First-principles data

When Cs6AgSn8 in R-3 is calculated with r²SCAN+rVV10, the highest magnetic moment on any atom is 0.06 Bohr magnetons, the saturation magnetization is 0.02 T and the magnitude of the spin polarisation of the Fermi-level density of states is 78 %.
We ran DFT (r2SCAN) on Rb2BeF6 in Fm-3m and found that its highest magnetic moment on any atom is 0.31 Bohr magnetons, its saturation magnetization is 0.16 T, its magnitude of the spin polarisation of the Fermi-level density of states is 100 % and its energetic preference for ferromagnetism over the lowest-lying alternative ordering is 2 meV per magnetic atom.
We ran DFT (r2SCAN) on AgZrS2 in P63/mmc and found that its highest magnetic moment on any atom is 0.40 Bohr magnetons, its saturation magnetization is 0.00 T and its energetic preference for ferromagnetism over the lowest-lying alternative ordering is -14.9 meV per magnetic atom.
When LuVN2 in P63/mmc is calculated with DFT (r2SCAN), the highest magnetic moment on any atom is 0.48 Bohr magnetons, the saturation magnetization is 0.00 T and the energetic preference for ferromagnetism over the lowest-lying alternative ordering is -3 meV per magnetic atom.